DFT results

compound & theory & remark & conduction offset (film less substrate) [eV] \\
\hline
film of cubic GaAs(111)B on cubic GaP(111)A, fit 4 & r2SCAN+rVV10 with HSE06 band edges & not checked against measurements & -0.34 \\